1. electron-induced loss of a singly charged hydrogen cation from gas-phase ZnH(OH) leaving neutral Zn(OH) and 2 free electrons: B2GP-PLYP-D3(BJ)//ωB97X-D3(BJ) (remark: not checked against measurements) thermochemical threshold energy at 0 K 16.95 eV
2. gas-phase ion-pair formation e⁻ + AlH3(SMe2) → AlH3⁻ + Me2S⁺ + e⁻: r²SCAN-D4//ωB97X-D3(BJ) (remark: not checked against measurements) thermochemical threshold energy at 0 K 8.80 eV
3. dissociative ionization of gaseous GaCl(OH)₂ by electron impact to give GaCl(OH) + OH⁺ + 2 e⁻: PBE0-D3(BJ)//ωB97X-D3(BJ) (remark: not checked against measurements) thermochemical threshold energy at 0 K 17.08 eV
4. the gas-phase dissociative ionization e⁻ + AlH(OH) → AlH + OH⁺ + 2 e⁻: PBE0-D3(BJ)//ωB97X-D3(BJ) (remark: not checked against measurements) thermochemical threshold energy at 0 K 16.99 eV
5. the gas-phase ion-pair formation e⁻ + InMe2(OCH2CF3) → InMe2⁺ + OCH2CF3⁻ + e⁻: PBE0-D3(BJ)//ωB97X-D3(BJ) (remark: not checked against measurements) thermochemical threshold energy at 0 K 6.97 eV
6. gas-phase dissociative electron attachment e⁻ + FeCpCl → FeCp⁻ + Cl: PBE0-D3(BJ)//ωB97X-D3(BJ) (remark: not checked against measurements) thermochemical threshold energy at 0 K 4.09 eV
7. gas-phase ion-pair formation e⁻ + AlCl(NEtMe) → Al(NEtMe)⁺ + Cl⁻ + e⁻: B2GP-PLYP-D3(BJ)//ωB97X-D3(BJ) (remark: not checked against measurements) thermochemical threshold energy at 0 K 7.52 eV
8. dissociative ionization of gaseous InCl₂(OH) by electron impact to give InCl₂ + OH⁺ + 2 e⁻: ωB97M-V//ωB97X-D3(BJ) (remark: not checked against measurements) thermochemical threshold energy at 0 K 16.45 eV
9. gas-phase DI channel e⁻ + AlClBr → 2e⁻ + AlCl⁺ + Br: CCSD(T)//ωB97X-D3(BJ) (remark: not checked against measurements) thermochemical threshold energy at 0 K 11.52 eV
10. dissociative ionization of gaseous Rh(CO)(NH₃) to Rh(NH₃)⁺ + CO + 2e⁻ by electron impact: ωB97M-V//ωB97X-D3(BJ) (remark: not checked against measurements; unsure, as CCSD(T) disagrees) thermochemical threshold energy at 0 K 8.36 eV
11. dissociative ionization of gaseous Ir(PF₃)₄ by electron impact to give Ir(PF₃)₃ + PF₃⁺ + 2 e⁻: B2GP-PLYP-D3(BJ)//ωB97X-D3(BJ) (remark: not checked against measurements) thermochemical threshold energy at 0 K 13.15 eV
12. the gas-phase dissociative ionization e⁻ + Ru(Me-amd)(CO) → Ru(Me-amd)⁺ + CO + 2 e⁻, Me-amd: N,N'-dimethylacetamidinato: B2GP-PLYP-D3(BJ)//ωB97X-D3(BJ) (remark: not checked against measurements) thermochemical threshold energy at 0 K 8.54 eV
13. electron-induced loss of a singly charged oxygen cation from gas-phase MoO₃ leaving neutral MoO₂ and 2 free electrons: ωB97M-V//ωB97X-D3(BJ) (remark: not checked against measurements) thermochemical threshold energy at 0 K 19.49 eV
14. CF₃⁻ formation via Se atom loss upon electron attachment to gas-phase Se(CF₃): B2GP-PLYP-D3(BJ)//ωB97X-D3(BJ) (remark: not checked against measurements) thermochemical threshold energy at 0 K 0.87 eV
15. F⁻ + Ga channel in DEA to gaseous GaF: r²SCAN-D4//ωB97X-D3(BJ) (remark: not checked against measurements) thermochemical threshold energy at 0 K 2.70 eV
16. reaction WO(NH₂)(g) + e⁻ → W(NH₂)(g) + O⁻(g): CCSD(T)//ωB97X-D3(BJ) (remark: not checked against measurements; a ground state's spin is unsure) thermochemical threshold energy at 0 K 5.97 eV
17. gas-phase dissociative attachment (e + Ir(NH₂) → NH₂ + Ir⁻): PBE0-D3(BJ)//ωB97X-D3(BJ) (remark: not checked against measurements) thermochemical threshold energy at 0 K 1.63 eV
18. H atom loss on electron ionization of gaseous H₃PO₃ leaving a rearranged HOPHO₂⁺ cation and 2 free electrons, parent molecule: phosphonic acid: ωB97M-V//ωB97X-D3(BJ) (remark: not checked against measurements) thermochemical threshold energy at 0 K 11.94 eV
19. the gas-phase dissociative electron attachment e⁻ + BH2(OEt) → BH(OEt) + H⁻: r²SCAN-D4//ωB97X-D3(BJ) (remark: not checked against measurements) thermochemical threshold energy at 0 K 3.53 eV
20. the gas-phase dissociative ionization e⁻ + AlF3(thf) → AlF2(thf) + F⁺ + 2 e⁻, thf: tetrahydrofuran: r²SCAN-D4//ωB97X-D3(BJ) (remark: not checked against measurements) thermochemical threshold energy at 0 K 24.56 eV
21. gas-phase dissociative ionization e⁻ + AlHMe2 → AlHMe⁺ + CH3 + 2 e⁻: r²SCAN-D4//ωB97X-D3(BJ) (remark: not checked against measurements) thermochemical threshold energy at 0 K 9.99 eV
22. the gas-phase dissociative electron attachment e⁻ + AlMe(OtBu) → AlMe + OtBu⁻: r²SCAN-D4//ωB97X-D3(BJ) (remark: not checked against measurements) thermochemical threshold energy at 0 K 1.87 eV
23. gas-phase I⁺ formation via e⁻ + VI → V + I⁺ + 2e⁻: r²SCAN-D4//ωB97X-D3(BJ) (remark: not checked against measurements; includes a large, rough spin-orbit shift; a ground state's spin is unsure) thermochemical threshold energy at 0 K 13.99 eV
24. gas-phase DI channel e⁻ + TaOF₃ → 2e⁻ + TaOF₂⁺ + F: CCSD(T)//ωB97X-D3(BJ) (remark: not checked against measurements) thermochemical threshold energy at 0 K 15.50 eV